PBE+D3(BJ) predicts that monoclinic Ge2Se3S [Cm, No. 8] has an E_mix (ref. GeSe2 and GeS2, both Ibam) of 2.980 meV per atom.